With SevenNet-0 (machine-learned potential), we obtain for HgAgAsS₃ (space group Cc) (+1.6% biaxial strain in the (010) plane) an energy relative to the unstrained cell of 1.194 meV/atom and a mean in-plane stress, positive in tension of 0.495 GPa.
With CHGNet 0.3.0 (machine-learned potential), we obtain for rock-salt AlN a bulk modulus of 216 GPa. In the lab, it shows a bulk modulus of 221 GPa (rocksalt).
Calculations on NbTaO₅ (space group P2₁/m) (+2.4% biaxial strain in the (001) plane) with GGA-PBEsol yield a calculated smallest direct gap of 1.804 eV.
Calculations on Zn₃SnO₄ (space group P4/mmm) with MACE-MPA-0 (machine-learned potential) yield a formation energy of -1.15 eV/atom.
Calculations on VNb₃Ta₂N₆ (space group P3m1) (P3m1 order with 10% unlike pairs) with r²SCAN yield a volume of 10.5 Å³/atom.
With GGA-PBE, we obtain for MoW₂O₉ (space group Cmmm) (+2% biaxial strain in the (001) plane) a longest distance from W to its first shell of neighbours of 1.951 Å and a strain normal to the (001) plane of -0.232 %.
Calculations on Co₁₁Rh (space group Pmm2) (at 10 GPa) with GGA-PBEsol yield a volume of 10.3 Å³/atom.
Calculations on AlBiAsSb (space group R3m) with MACE-MPA-0 (machine-learned potential) yield a lowest optical phonon at the zone centre (negative if imaginary) of 29.28 cm⁻¹.